Compound & Space group & System & Method & E$_{surf}$ [J/m^2] \\
\hline
(100)-oriented TiZr surface & Pmmn & 7.6 Å film & EAM (force field) & 1.6 \\